We ran WC on the (100) surface of Pd4Au3Al (space group I4/mmm) (8.2 Å film) and found that its WF is 4.95 eV.

We ran HSE06 on tetragonal BaMg2AuAg (100) (space group I4mm) (4.5 Å slab) and found that its WF is 2.86 eV.